Te migration in bulk fcc Rh by r²SCAN (remark: this method missed its lab check) -> energy of substitutional Te relative to the lowest-energy Te configuration there 0.00 eV, energy of the Te–vacancy pair on the Rh lattice sites above the Te ground-state configuration there 1.23 eV
GaP (F-43m) with Zn on 3.12% of the Ga sites (7.7×10²⁰ cm⁻³), periodic array of neutral dopants, at the undoped r2SCAN lattice, no spin-orbit coupling by LAK on r2SCAN geometries (remark: the same calculation in HSE06 missed its lab check) -> hole optical mass from rigid-band filling of the pure host to the same carrier concentration 0.486 m₀, bare plasma frequency ω_p of the pristine host under rigid-band p-type doping to the same carrier density 1.48 eV
homogeneous gas reaction in which SiF4 and SiCl4 swap ligands to yield SiClF3 and SiCl3F by ωB97M-V//ωB97X-D3(BJ) -> ratio of the Eckart tunneling-corrected to the uncorrected rate constant for the highest TS at 100 °C 1, ratio of the Eckart tunneling-corrected to the uncorrected rate constant for the highest TS at 200 °C 1, ratio of the Eckart tunneling-corrected to the uncorrected rate constant for the highest TS at 300 °C 1, ratio of the Eckart tunneling-corrected to the uncorrected rate constant for the highest TS at 400 °C 1
SiH3F* → SiH2F* + H* on Si-terminated HfSi(210) (b < c < a) by rev-vdW-DF2 -> r(Si···H) of the scissile bond in the transition structure 1.97 Å, magnitude of the TS imaginary frequency with the slab atoms held fixed 544 1/cm, q_ads(TS), net Bader charge -0.85 e, ZPE(TS) − ZPE(reactant state) -0.09 eV